Calculated properties

Within r²SCAN, Ga2Al4P3Sb3 [P-4m2] (P-4m2 order with 44% unlike pairs) is found to have an energy measured from that of the P-4m2 ordering with an unlike-pair fraction of 22% of 0.727 meV/atom.